Calculations on AlGaTe2 in No. 123 ((3+3) SL) with HSE06 yield a theoretical E_gap of 0.00 eV. With r2SCAN, we obtain for SrFeCoP2 in I-4m2 a theoretical E_gap of 0.00 eV.